Calculated properties

With HSE06, we obtain for a substitutional Se impurity at the O site in ZnGaInO4 (P2/m) (Ga and Zn ordered in rows, charge +3, spin 1/2, on the O site with 1 Ga and 3 In at a mean 2.15 Å, about C1 symmetry, nucleus: Se with 1 O at 1.84 Å, 2 In at 2.50 to 2.89 Å and 1 Ga at 2.63 Å, part of the defect and with the most spin) (remark: this charge is never the stable one; the isotropic part lacks core polarization; in a test radical the isotropic part was over 25% off the all-electron value) an isotropic ⁷⁷Se hyperfine coupling a of 753 MHz and an axial ⁷⁷Se hyperfine coupling b (A∥ = a + 2b) of 251 MHz.